Relaxed structures from a DFT study of ZrCp(NMe2)3 adsorbed on bare Ta(110)

They can include metastable forms and reference structures, such as a clean host or a free molecule. Learned potentials proposed many of the starting structures, and made any amorphous part.

A slab (C11H23N3Ta64Zr), relaxed in r2SCAN+rVV10 with the first 32 atoms held:
102
Lattice="11.4097 0 0 -3.8032 10.7572 0 0 0 31" pbc="T T F"
Ta 0.951 1.345 5
Ta 3.803 1.345 5
Ta 6.656 1.345 5
Ta 9.508 1.345 5
Ta 0 4.034 5
Ta 2.852 4.034 5
Ta 5.705 4.034 5
Ta 8.557 4.034 5
Ta -0.951 6.723 5
Ta 1.902 6.723 5
Ta 4.754 6.723 5
Ta 7.606 6.723 5
Ta -1.902 9.412 5
Ta 0.951 9.412 5
Ta 3.803 9.412 5
Ta 6.656 9.412 5
Ta 0 0 7.329
Ta 2.852 0 7.329
Ta 5.705 0 7.329
Ta 8.557 0 7.329
Ta -0.951 2.689 7.329
Ta 1.902 2.689 7.329
Ta 4.754 2.689 7.329
Ta 7.606 2.689 7.329
Ta -1.902 5.379 7.329
Ta 0.951 5.379 7.329
Ta 3.803 5.379 7.329
Ta 6.656 5.379 7.329
Ta -2.852 8.068 7.329
Ta 0 8.068 7.329
Ta 2.852 8.068 7.329
Ta 5.705 8.068 7.329
Ta 9.509 1.341 9.622
Ta 3.793 1.351 9.64
Ta 6.646 1.351 9.635
Ta 5.695 4.04 9.637
Ta 8.559 4.033 9.643
Ta 7.617 6.722 9.635
Ta -1.896 9.405 9.64
Ta 0.955 9.408 9.645
Ta 3.808 9.412 9.619
Ta 6.659 9.407 9.611
Ta 0.963 1.368 9.683
Ta 0.015 4.035 9.67
Ta 2.844 4.043 9.684
Ta -0.942 6.716 9.684
Ta 1.905 6.706 9.667
Ta 4.737 6.703 9.683
Ta 4.792 2.66 11.832
Ta 10.457 2.686 11.828
Ta 6.687 5.355 11.848
Ta 2.868 8.05 11.82
Ta 5.73 8.09 11.829
Ta 7.592 10.717 11.826
Ta 8.547 0.004 11.868
Ta 7.649 2.666 11.886
Ta 9.398 5.382 11.915
Ta 8.54 8.079 11.898
Ta -0.043 8.168 11.905
Ta -0.906 10.732 11.864
Ta 1.941 10.724 11.886
Ta 0.965 5.37 12.088
Ta 1.968 2.767 12.163
Ta 3.757 5.29 12.195
H -1.736 5.871 14.143
H -0.376 2.363 14.217
H -0.347 7.765 14.173
H 0.325 0.729 14.321
N 1.758 2.299 14.334
N 0.39 5.765 14.287
H 3.407 7.571 14.332
H 2.654 0.361 14.377
H 6.222 5.274 14.428
N 4.106 5.554 14.381
H -1.08 4.23 14.48
H 5.163 7.394 14.458
H 1.407 7.624 14.527
C 0.432 1.772 14.67
H 5.275 3.812 14.74
C -0.938 5.29 14.678
C 0.437 7.167 14.707
H 3.756 1.7 14.754
Zr 2.154 4.484 14.848
C 4.201 6.965 14.783
C 2.736 1.344 14.886
C 5.308 4.887 14.917
H -1.154 5.486 15.737
H 0.237 1.76 15.751
H 0.175 7.288 15.767
H 2.552 1.145 15.95
H 4.134 7.099 15.87
H 5.429 5.075 15.991
H 1.397 2.305 17.215
H 3.969 3.063 17.157
C 1.754 3.32 17.176
C 3.109 3.718 17.157
H -0.128 4.483 17.243
C 0.95 4.472 17.194
C 3.133 5.128 17.21
C 1.808 5.599 17.214
H 4.016 5.74 17.277
H 1.511 6.634 17.277

A slab (C11H23N3Ta64Zr), relaxed in r2SCAN+rVV10 with the first 32 atoms held:
102
Lattice="11.4097 0 0 -3.8032 10.7572 0 0 0 31" pbc="T T F"
Ta 0.951 1.345 5
Ta 3.803 1.345 5
Ta 6.656 1.345 5
Ta 9.508 1.345 5
Ta 0 4.034 5
Ta 2.852 4.034 5
Ta 5.705 4.034 5
Ta 8.557 4.034 5
Ta -0.951 6.723 5
Ta 1.902 6.723 5
Ta 4.754 6.723 5
Ta 7.606 6.723 5
Ta -1.902 9.412 5
Ta 0.951 9.412 5
Ta 3.803 9.412 5
Ta 6.656 9.412 5
Ta 0 0 7.329
Ta 2.852 0 7.329
Ta 5.705 0 7.329
Ta 8.557 0 7.329
Ta -0.951 2.689 7.329
Ta 1.902 2.689 7.329
Ta 4.754 2.689 7.329
Ta 7.606 2.689 7.329
Ta -1.902 5.379 7.329
Ta 0.951 5.379 7.329
Ta 3.803 5.379 7.329
Ta 6.656 5.379 7.329
Ta -2.852 8.068 7.329
Ta 0 8.068 7.329
Ta 2.852 8.068 7.329
Ta 5.705 8.068 7.329
Ta 9.51 1.341 9.62
Ta 3.794 1.351 9.637
Ta 6.646 1.352 9.635
Ta 5.696 4.041 9.641
Ta 8.563 4.032 9.644
Ta 7.617 6.721 9.638
Ta -1.897 9.404 9.637
Ta 0.953 9.41 9.644
Ta 3.807 9.412 9.621
Ta 6.661 9.41 9.612
Ta 0.964 1.369 9.683
Ta 0.017 4.037 9.669
Ta 2.842 4.04 9.684
Ta -0.941 6.717 9.684
Ta 1.907 6.708 9.667
Ta 4.739 6.704 9.681
Ta -0.934 2.679 11.821
Ta 4.79 2.658 11.832
Ta 2.854 8.066 11.827
Ta 5.733 8.097 11.827
Ta 7.597 10.722 11.828
Ta 8.549 0.006 11.868
Ta 7.653 2.664 11.886
Ta 6.697 5.349 11.86
Ta 9.4 5.384 11.914
Ta 8.541 8.078 11.899
Ta -0.043 8.17 11.909
Ta -0.915 10.738 11.854
Ta 1.938 10.727 11.888
Ta 0.973 5.38 12.088
Ta 1.972 2.765 12.191
Ta 3.756 5.294 12.164
H -1.727 5.864 14.14
H -0.359 7.763 14.184
H -0.347 2.39 14.265
H 6.277 5.355 14.331
N 4.154 5.606 14.335
N 0.398 5.77 14.285
H 5.188 7.464 14.348
H 3.42 7.613 14.281
H 0.371 0.777 14.425
N 1.788 2.358 14.377
H -1.059 4.218 14.436
H 2.696 0.43 14.468
H 1.391 7.639 14.556
C 0.467 1.829 14.741
H 5.353 3.885 14.697
C -0.926 5.274 14.662
C 4.24 7.024 14.709
C 0.424 7.168 14.721
H 3.793 1.78 14.796
Zr 2.202 4.546 14.846
C 5.376 4.963 14.849
C 2.776 1.423 14.95
H -1.149 5.439 15.725
H 0.281 1.858 15.823
H 4.213 7.178 15.796
H 0.151 7.271 15.781
H 5.535 5.178 15.913
H 2.601 1.265 16.022
H 3.993 3.113 17.169
C 1.792 3.48 17.211
C 3.167 3.809 17.162
C 1.049 4.674 17.209
C 3.263 5.216 17.172
C 1.964 5.756 17.179
H 4.176 5.784 17.207
H 1.721 6.807 17.209
H 1.385 2.486 17.284
H -0.025 4.746 17.276

A slab (C11H23N3Ta64Zr), relaxed in r2SCAN+rVV10 with the first 32 atoms held:
102
Lattice="11.4097 0 0 -3.8032 10.7572 0 0 0 31" pbc="T T F"
Ta 0.951 1.345 5
Ta 3.803 1.345 5
Ta 6.656 1.345 5
Ta 9.508 1.345 5
Ta 0 4.034 5
Ta 2.852 4.034 5
Ta 5.705 4.034 5
Ta 8.557 4.034 5
Ta -0.951 6.723 5
Ta 1.902 6.723 5
Ta 4.754 6.723 5
Ta 7.606 6.723 5
Ta -1.902 9.412 5
Ta 0.951 9.412 5
Ta 3.803 9.412 5
Ta 6.656 9.412 5
Ta 0 0 7.329
Ta 2.852 0 7.329
Ta 5.705 0 7.329
Ta 8.557 0 7.329
Ta -0.951 2.689 7.329
Ta 1.902 2.689 7.329
Ta 4.754 2.689 7.329
Ta 7.606 2.689 7.329
Ta -1.902 5.379 7.329
Ta 0.951 5.379 7.329
Ta 3.803 5.379 7.329
Ta 6.656 5.379 7.329
Ta -2.852 8.068 7.329
Ta 0 8.068 7.329
Ta 2.852 8.068 7.329
Ta 5.705 8.068 7.329
Ta 0.008 4.025 9.646
Ta 5.711 4.043 9.63
Ta 8.57 4.034 9.634
Ta -0.945 6.715 9.636
Ta 4.75 6.736 9.635
Ta 7.608 6.726 9.641
Ta -1.91 9.401 9.586
Ta 3.793 9.418 9.646
Ta 6.646 9.416 9.637
Ta 0.954 1.339 9.651
Ta 3.798 1.338 9.693
Ta 6.65 1.341 9.681
Ta 9.507 1.345 9.652
Ta 2.851 4.027 9.681
Ta 1.902 6.723 9.652
Ta 0.945 9.414 9.653
Ta 11.337 0.022 11.877
Ta -0.944 2.729 11.901
Ta 7.692 2.673 11.861
Ta 6.632 5.344 11.869
Ta 0.892 5.371 11.879
Ta 9.476 5.399 11.888
Ta 3.759 5.455 11.86
Ta 0.044 8.005 11.874
Ta 5.736 8.045 11.888
Ta -2.829 8.101 11.868
Ta 2.886 8.09 11.899
Ta -1.016 10.664 11.913
Ta 4.768 10.7 11.88
Ta 5.649 0.003 12.007
Ta 1.919 2.633 12.006
Ta 4.824 2.792 12.044
C 4.044 0.344 13.82
C 2.772 1.228 13.823
C 5.23 1.299 13.94
C 3.27 2.666 13.931
C 4.716 2.655 14.241
H 6.149 0.968 14.425
H 2.651 3.425 14.41
H 1.966 0.889 14.485
H 0.213 10.213 14.455
H 5.23 3.419 14.806
H -1.358 8.621 15.579
H 1.113 2.576 16.035
H 0.315 8.957 16.07
Zr 3.807 1.262 16.207
H 1.554 4.262 16.342
C -0.73 9.019 16.392
H 7.55 1.399 16.463
H 6.437 2.777 16.471
H -3.187 10.063 16.554
C 1.558 3.25 16.776
N -1.1 10.378 16.755
C 6.719 1.869 17.01
N 5.591 0.969 17.165
N 2.893 2.825 17.154
H -0.839 8.344 17.253
C -2.448 10.414 17.291
H 2.964 9.984 17.433
H 1.087 0.669 17.595
H 0.883 3.264 17.644
H 3.556 4.75 17.731
C 2.167 10.554 17.933
H 7.108 2.183 17.989
C 3.483 3.725 18.123
H 1.31 9.897 18.079
H -2.535 9.765 18.174
H 4.485 3.389 18.396
H 6.348 0.085 18.923
H 2.882 3.769 19.042

A slab (C11H23N3Ta64Zr), relaxed in r2SCAN+rVV10 with the first 32 atoms held:
102
Lattice="11.4097 0 0 -3.8032 10.7572 0 0 0 31" pbc="T T F"
Ta 0.951 1.345 5
Ta 3.803 1.345 5
Ta 6.656 1.345 5
Ta 9.508 1.345 5
Ta 0 4.034 5
Ta 2.852 4.034 5
Ta 5.705 4.034 5
Ta 8.557 4.034 5
Ta -0.951 6.723 5
Ta 1.902 6.723 5
Ta 4.754 6.723 5
Ta 7.606 6.723 5
Ta -1.902 9.412 5
Ta 0.951 9.412 5
Ta 3.803 9.412 5
Ta 6.656 9.412 5
Ta 0 0 7.329
Ta 2.852 0 7.329
Ta 5.705 0 7.329
Ta 8.557 0 7.329
Ta -0.951 2.689 7.329
Ta 1.902 2.689 7.329
Ta 4.754 2.689 7.329
Ta 7.606 2.689 7.329
Ta -1.902 5.379 7.329
Ta 0.951 5.379 7.329
Ta 3.803 5.379 7.329
Ta 6.656 5.379 7.329
Ta -2.852 8.068 7.329
Ta 0 8.068 7.329
Ta 2.852 8.068 7.329
Ta 5.705 8.068 7.329
Ta 6.641 1.34 9.607
Ta 3.799 1.354 9.611
Ta 9.504 1.351 9.637
Ta 0 4.026 9.649
Ta 2.841 4.049 9.649
Ta 5.692 4.038 9.621
Ta 1.912 6.733 9.64
Ta -1.883 9.405 9.637
Ta 3.804 9.418 9.622
Ta 0.942 1.329 9.657
Ta 8.57 4.038 9.683
Ta -0.929 6.718 9.682
Ta 4.767 6.745 9.67
Ta 7.616 6.698 9.652
Ta 0.942 9.392 9.682
Ta 6.673 9.404 9.684
Ta 8.486 0.022 11.849
Ta 6.634 5.337 11.848
Ta 1.006 5.367 11.841
Ta 2.872 8.106 11.844
Ta -0.904 10.737 11.812
Ta 5.687 0.046 11.859
Ta -0.909 2.649 11.875
Ta 1.909 2.641 11.882
Ta 4.717 2.719 11.87
Ta 7.55 2.651 11.853
Ta 3.858 5.411 11.892
Ta -2.757 7.968 11.9
Ta 11.358 0.075 11.969
Ta 5.754 8.086 11.997
Ta -1.803 5.412 12.12
Ta 0.012 7.989 12.245
H 5.98 9.908 12.936
C 7.433 8.244 13.779
H -2.68 10.151 13.797
H 7.066 4.901 14.037
H 7.863 3.282 14.14
H 10.191 3.042 14.317
N 9.204 4.94 14.256
C -3.209 9.341 14.328
H -0.624 10.34 14.439
C 7.901 4.34 14.494
N 0.021 8.3 14.471
H 1.122 10.11 14.621
H -0.198 4.435 14.749
H 2.108 7.96 14.747
C -1.201 4.025 14.836
Zr -1.917 7.165 14.843
H 1.109 6.51 14.88
H 6.36 6.649 14.931
C 0.139 9.702 14.899
C 7.002 7.519 14.952
C 1.145 7.575 15.112
H 7.63 4.288 15.56
C -3.153 9.253 15.741
H 10.003 3.804 15.888
H 0.04 9.808 15.991
C 7.479 8.143 16.123
H 1.123 7.703 16.201
H -2.631 9.937 16.395
N -1.536 6.46 16.799
H 8.782 4.678 17.085
H 7.312 7.805 17.136
H -0.705 8.389 17.066
C -1.056 7.534 17.648
C 9.297 5.448 17.652
H -1.349 4.952 18.272
H 8.562 5.886 18.348
H -0.213 7.207 18.274
H -1.842 7.906 18.327

A slab (C11H23N3Ta64Zr), relaxed in r2SCAN+rVV10 with the first 32 atoms held:
102
Lattice="11.4097 0 0 -3.8032 10.7572 0 0 0 31" pbc="T T F"
Ta 0.951 1.345 5
Ta 3.803 1.345 5
Ta 6.656 1.345 5
Ta 9.508 1.345 5
Ta 0 4.034 5
Ta 2.852 4.034 5
Ta 5.705 4.034 5
Ta 8.557 4.034 5
Ta -0.951 6.723 5
Ta 1.902 6.723 5
Ta 4.754 6.723 5
Ta 7.606 6.723 5
Ta -1.902 9.412 5
Ta 0.951 9.412 5
Ta 3.803 9.412 5
Ta 6.656 9.412 5
Ta 0 0 7.329
Ta 2.852 0 7.329
Ta 5.705 0 7.329
Ta 8.557 0 7.329
Ta -0.951 2.689 7.329
Ta 1.902 2.689 7.329
Ta 4.754 2.689 7.329
Ta 7.606 2.689 7.329
Ta -1.902 5.379 7.329
Ta 0.951 5.379 7.329
Ta 3.803 5.379 7.329
Ta 6.656 5.379 7.329
Ta -2.852 8.068 7.329
Ta 0 8.068 7.329
Ta 2.852 8.068 7.329
Ta 5.705 8.068 7.329
Ta 0.959 1.345 9.634
Ta 6.641 1.331 9.64
Ta 9.511 1.334 9.608
Ta 5.695 4.038 9.643
Ta 8.557 4.019 9.632
Ta -0.949 6.717 9.622
Ta 7.609 6.721 9.647
Ta -1.908 9.421 9.63
Ta 6.646 9.419 9.63
Ta 3.794 1.361 9.652
Ta 0.026 4.032 9.671
Ta 2.852 4.039 9.667
Ta 1.921 6.729 9.676
Ta 4.756 6.741 9.661
Ta 0.96 9.43 9.662
Ta 3.796 9.403 9.672
Ta 10.442 2.618 11.836
Ta -1.825 5.35 11.834
Ta -0.108 8.089 11.793
Ta 8.594 0.033 11.866
Ta 2.79 0.053 11.874
Ta 1.909 2.721 11.885
Ta 4.787 2.687 11.873
Ta 7.597 2.654 11.866
Ta 6.793 5.307 11.873
Ta 5.709 8.018 11.937
Ta 8.531 8.067 11.911
Ta 7.611 10.736 11.869
Ta 1.855 10.75 12.018
Ta 3.84 5.408 12.07
Ta 2.818 8.132 12.074
Ta 0.988 5.423 12.156
H 7.122 7.023 12.927
H 1.222 7.313 13.038
C 4.298 7.165 13.544
H 4.607 0.2 13.864
H 5.161 7.706 14.038
N 2.423 9.448 14.002
H 4.517 9.836 14.099
N 4.1 5.854 14.176
H 0.988 3.058 14.39
N 0.994 5.19 14.385
H 6.109 5.198 14.366
H 7.286 0.481 14.499
H 2.6 3.81 14.544
H -1.033 4.537 14.487
H 0.355 9.36 14.523
C 1.192 10.065 14.491
C 3.587 10.152 14.599
H -0.8 6.275 14.746
C 1.552 3.903 14.833
Zr 2.356 6.984 14.791
C -0.37 5.292 14.944
C 5.206 5.349 14.979
H 4.941 4.375 15.394
H 1.327 10.537 15.469
H 3.73 9.919 15.658
H 5.467 6.042 15.787
H 1.474 3.782 15.922
H -0.374 5.11 16.026
H 4.504 8.015 16.93
H 2.233 9.444 16.907
C 3.5 7.619 16.98
C 2.303 8.371 16.958
C 3.139 6.257 17.134
C 1.211 7.486 17.064
H 0.166 7.761 17.077
H 3.816 5.422 17.213
C 1.737 6.181 17.193
H 1.165 5.278 17.329

A slab (C11H23N3Ta64Zr), relaxed in r2SCAN+rVV10 with the first 32 atoms held:
102
Lattice="11.4097 0 0 -3.8032 10.7572 0 0 0 31" pbc="T T F"
Ta 0.951 1.345 5
Ta 3.803 1.345 5
Ta 6.656 1.345 5
Ta 9.508 1.345 5
Ta 0 4.034 5
Ta 2.852 4.034 5
Ta 5.705 4.034 5
Ta 8.557 4.034 5
Ta -0.951 6.723 5
Ta 1.902 6.723 5
Ta 4.754 6.723 5
Ta 7.606 6.723 5
Ta -1.902 9.412 5
Ta 0.951 9.412 5
Ta 3.803 9.412 5
Ta 6.656 9.412 5
Ta 0 0 7.329
Ta 2.852 0 7.329
Ta 5.705 0 7.329
Ta 8.557 0 7.329
Ta -0.951 2.689 7.329
Ta 1.902 2.689 7.329
Ta 4.754 2.689 7.329
Ta 7.606 2.689 7.329
Ta -1.902 5.379 7.329
Ta 0.951 5.379 7.329
Ta 3.803 5.379 7.329
Ta 6.656 5.379 7.329
Ta -2.852 8.068 7.329
Ta 0 8.068 7.329
Ta 2.852 8.068 7.329
Ta 5.705 8.068 7.329
Ta 8.582 4.015 9.628
Ta 5.723 4.062 9.572
Ta -0.924 6.706 9.629
Ta 4.746 6.735 9.627
Ta 7.619 6.715 9.635
Ta -1.922 9.386 9.572
Ta 3.796 9.418 9.635
Ta 6.641 9.417 9.627
Ta 0.945 1.349 9.689
Ta 6.639 1.339 9.667
Ta 3.791 1.353 9.683
Ta 9.52 1.352 9.678
Ta 0.021 4.019 9.695
Ta 2.846 4.038 9.69
Ta 1.899 6.71 9.677
Ta 0.95 9.43 9.668
Ta 7.665 2.671 11.843
Ta 9.485 5.395 11.842
Ta 0.032 8.02 11.847
Ta 2.922 8.101 11.848
Ta 11.349 0.015 11.866
Ta 4.88 2.79 11.862
Ta 3.775 5.429 11.869
Ta 6.621 5.367 11.853
Ta 5.752 8.035 11.893
Ta -2.853 8.104 11.853
Ta -1.001 10.604 11.86
Ta 4.747 10.682 11.852
Ta 5.597 0.077 12.069
Ta 1.951 2.655 12.237
Ta 10.437 2.742 12.166
Ta 0.894 5.381 12.156
C 3.963 0.314 13.826
C 4.828 1.54 13.827
C 2.506 0.841 13.861
C 3.845 2.736 13.865
C 2.499 2.265 14.325
H 1.807 0.174 14.366
N 10.115 2.522 14.408
H 4.238 3.617 14.374
N 1.012 5.779 14.388
H 5.602 1.579 14.594
H 7.998 2.454 14.571
H 3.069 5.29 14.619
H 0.339 7.788 14.564
H 0.379 10.329 14.594
H 9.551 0.489 14.698
H -0.118 0.77 14.671
Zr 0.55 3.661 14.699
H 8.701 4.077 14.708
H -0.934 6.562 14.716
H 2.72 7.019 14.667
C 10.339 1.194 15.003
C 8.855 3.029 14.969
C 2.341 6.03 14.967
C 0.105 6.782 14.963
H 2.296 2.402 15.408
H 10.353 1.253 16.101
H 8.837 2.911 16.061
H 2.306 5.984 16.065
H 0.225 6.839 16.054
H -0.989 4.708 16.552
N 0.775 3.559 16.783
C -0.339 4.297 17.342
H 2.473 2.502 17.42
C 1.625 3.053 17.833
H -0.011 5.156 17.949
H -0.984 3.669 17.976
H 1.081 2.373 18.508
H 2.029 3.865 18.458

The free adsorbate (C11H23N3Zr), relaxed in r2SCAN+rVV10:
38
C11H23N3Zr
Zr 0.192 -0.185 -0.085
C 2.056 -1.033 -1.676
C 2.697 -0.655 -0.471
C 2.259 -1.526 0.549
C 1.346 -2.445 -0.026
C 1.229 -2.143 -1.402
H 2.174 -0.558 -2.638
H 3.386 0.168 -0.348
H 2.554 -1.496 1.587
H 0.831 -3.235 0.501
H 0.599 -2.654 -2.114
C -0.277 2.756 -0.069
N 0.589 1.758 -0.677
C 1.572 2.403 -1.515
H 0.298 3.48 0.527
H -0.828 3.328 -0.831
H -1.01 2.29 0.595
H 2.189 3.113 -0.942
H 1.095 2.979 -2.322
H 2.237 1.675 -1.977
C -1.456 -0.512 2.621
N -0.318 0.019 1.908
C 0.64 0.624 2.807
H -1.165 -1.29 3.345
H -1.974 0.274 3.192
H -2.172 -0.947 1.922
H 0.19 1.451 3.379
H 1.041 -0.095 3.54
H 1.487 1.04 2.252
C -2.512 0.206 -1.542
N -1.623 -0.74 -0.898
C -2.149 -2.082 -0.99
H -3.507 0.205 -1.071
H -2.658 -0.034 -2.606
H -2.113 1.22 -1.482
H -3.14 -2.156 -0.519
H -2.267 -2.407 -2.037
H -1.495 -2.798 -0.488

A slab (C11H23N3Ta64Zr), relaxed in rev-vdW-DF2 with the first 32 atoms held:
102
Lattice="11.4314 0 0 -3.8105 10.7776 0 0 0 31.0589" pbc="T T F"
Ta 0.953 1.348 5.009
Ta 3.81 1.348 5.009
Ta 6.669 1.348 5.009
Ta 9.526 1.348 5.009
Ta 0 4.042 5.009
Ta 2.857 4.042 5.009
Ta 5.716 4.042 5.009
Ta 8.573 4.042 5.009
Ta -0.953 6.736 5.009
Ta 1.906 6.736 5.009
Ta 4.763 6.736 5.009
Ta 7.621 6.736 5.009
Ta -1.906 9.43 5.009
Ta 0.953 9.43 5.009
Ta 3.81 9.43 5.009
Ta 6.669 9.43 5.009
Ta 0 0 7.343
Ta 2.857 0 7.343
Ta 5.716 0 7.343
Ta 8.573 0 7.343
Ta -0.953 2.694 7.343
Ta 1.906 2.694 7.343
Ta 4.763 2.694 7.343
Ta 7.621 2.694 7.343
Ta -1.906 5.389 7.343
Ta 0.953 5.389 7.343
Ta 3.81 5.389 7.343
Ta 6.669 5.389 7.343
Ta -2.857 8.083 7.343
Ta 0 8.083 7.343
Ta 2.857 8.083 7.343
Ta 5.716 8.083 7.343
Ta 5.732 4.069 9.592
Ta 4.754 6.75 9.645
Ta -1.925 9.407 9.593
Ta 6.652 9.434 9.645
Ta 6.651 1.343 9.683
Ta 0.946 1.358 9.711
Ta 3.795 1.358 9.701
Ta 9.539 1.356 9.692
Ta 0.022 4.026 9.72
Ta 2.846 4.044 9.71
Ta 8.603 4.022 9.653
Ta -0.924 6.715 9.653
Ta 1.901 6.721 9.692
Ta 7.634 6.727 9.656
Ta 0.951 9.448 9.683
Ta 3.799 9.439 9.657
Ta 11.372 0.018 11.875
Ta 7.667 2.676 11.857
Ta 4.877 2.788 11.884
Ta 3.772 5.439 11.875
Ta 6.637 5.376 11.872
Ta 9.505 5.404 11.875
Ta 0.033 8.045 11.857
Ta -2.856 8.117 11.872
Ta 2.908 8.114 11.873
Ta 5.755 8.056 11.909
Ta -1.003 10.64 11.886
Ta 4.75 10.72 11.872
Ta 5.607 0.076 12.092
Ta 10.455 2.742 12.188
Ta 0.901 5.396 12.19
Ta 1.954 2.659 12.269
C 3.967 0.316 13.865
C 2.51 0.841 13.909
C 4.836 1.542 13.864
C 3.856 2.742 13.907
H 1.801 0.176 14.419
C 2.507 2.271 14.364
N 10.121 2.525 14.436
H 4.248 3.633 14.415
N 0.991 5.777 14.441
H 5.626 1.581 14.627
H 7.992 2.537 14.608
H 0.288 7.787 14.606
H 0.384 10.336 14.627
H 9.477 0.504 14.716
H -0.192 0.72 14.671
Zr 0.549 3.649 14.735
H 8.762 4.14 14.741
H 3.062 5.308 14.684
H -0.979 6.537 14.737
H 2.691 7.044 14.724
C 10.302 1.182 15.021
C 8.88 3.08 15.005
C 2.319 6.045 15.03
C 0.061 6.771 15.005
H 2.301 2.42 15.454
H 10.33 1.233 16.128
H 8.864 2.964 16.107
H 2.276 6.005 16.137
H 0.162 6.827 16.107
H -0.967 4.747 16.674
N 0.742 3.489 16.831
H 2.365 2.268 17.413
C -0.324 4.268 17.439
C 1.556 2.869 17.855
H -0.994 3.646 18.068
H 0.066 5.087 18.08
H 0.958 2.197 18.505
H 2.024 3.623 18.522

A slab (C11H23N3Ta64Zr), relaxed in vdW-DF2 with the first 32 atoms held:
102
Lattice="11.7143 0 0 -3.9048 11.0444 0 0 0 31.8277" pbc="T T F"
Ta 0.976 1.381 5.133
Ta 3.905 1.381 5.133
Ta 6.834 1.381 5.133
Ta 9.762 1.381 5.133
Ta 0 4.142 5.133
Ta 2.928 4.142 5.133
Ta 5.857 4.142 5.133
Ta 8.786 4.142 5.133
Ta -0.976 6.902 5.133
Ta 1.953 6.902 5.133
Ta 4.881 6.902 5.133
Ta 7.809 6.902 5.133
Ta -1.953 9.663 5.133
Ta 0.976 9.663 5.133
Ta 3.905 9.663 5.133
Ta 6.834 9.663 5.133
Ta 0 0 7.525
Ta 2.928 0 7.525
Ta 5.857 0 7.525
Ta 8.786 0 7.525
Ta -0.976 2.761 7.525
Ta 1.953 2.761 7.525
Ta 4.881 2.761 7.525
Ta 7.809 2.761 7.525
Ta -1.953 5.523 7.525
Ta 0.976 5.523 7.525
Ta 3.905 5.523 7.525
Ta 6.834 5.523 7.525
Ta -2.928 8.283 7.525
Ta 0 8.283 7.525
Ta 2.928 8.283 7.525
Ta 5.857 8.283 7.525
Ta 5.87 4.168 9.829
Ta -1.973 9.642 9.828
Ta 6.811 1.379 9.913
Ta 9.774 1.389 9.939
Ta 8.819 4.123 9.886
Ta -0.948 6.877 9.886
Ta 1.949 6.888 9.938
Ta 4.875 6.92 9.878
Ta 7.825 6.892 9.903
Ta 0.971 9.686 9.913
Ta 3.89 9.675 9.886
Ta 6.815 9.663 9.878
Ta 0.97 1.394 9.951
Ta 3.888 1.393 9.955
Ta 0.026 4.123 9.978
Ta 2.914 4.143 9.951
Ta 11.624 0.024 12.139
Ta 7.867 2.728 12.122
Ta 3.854 5.599 12.14
Ta 0.048 8.241 12.123
Ta 5.003 2.877 12.193
Ta 6.795 5.489 12.16
Ta 9.755 5.527 12.153
Ta -2.91 8.33 12.159
Ta 2.984 8.344 12.162
Ta 5.903 8.251 12.194
Ta -1.044 10.889 12.189
Ta 4.843 10.973 12.164
Ta 5.737 0.085 12.371
Ta -0.989 2.812 12.535
Ta 0.923 5.517 12.533
Ta 1.984 2.74 12.569
C 4.077 0.334 14.216
C 4.946 1.564 14.218
C 2.617 0.845 14.269
C 3.977 2.77 14.274
C 2.613 2.289 14.703
H 1.912 0.197 14.785
H 4.352 3.649 14.793
H 5.754 1.592 14.947
N 10.434 2.611 14.883
N 1.02 5.87 14.871
H 0.414 10.606 14.945
H -0.254 0.743 15.141
H 8.303 2.735 15.12
H 3.127 5.536 15.124
H 0.179 7.83 15.126
H 9.703 0.616 15.201
Zr 0.638 3.698 15.153
H 9.138 4.29 15.193
H -0.998 6.515 15.192
H 2.652 7.233 15.185
C 10.555 1.245 15.489
C 9.212 3.24 15.478
C 2.349 6.219 15.474
C 0.015 6.8 15.476
H 2.409 2.425 15.785
H 10.592 1.308 16.585
H 9.227 3.159 16.572
H 2.304 6.161 16.57
H 0.1 6.805 16.571
N 0.871 3.583 17.292
H -0.918 4.747 17.355
H 2.634 2.485 17.736
C -0.191 4.288 18.034
C 1.828 3.011 18.25
H -0.75 3.606 18.694
H 0.217 5.095 18.663
H 1.34 2.296 18.93
H 2.285 3.792 18.878
